Within r2SCAN, with a whole hole, Hf₂Mn₃SiH₃ [R3m] (element: Si, hole: whole) (remark: may be 1 to 2 eV off in a magnet with no gap) is found to have a Si K-edge energy at the first inflection point (full core hole) of 1839.5 eV, a Si K-edge first-peak energy with a full core hole of 1845.4 eV and a Si K-edge XANES main peak position with a full core hole of 1845.4 eV.